We ran r2SCAN+D4 on C₁₂H₁₀S₂ (P2₁/c) and found that its mean atomic volume is 11.2 Å³/atom.
We ran CAM-B3LYP on KZnN₃O₆ (R3) and found that its mean atomic volume is 12.4 Å³/atom.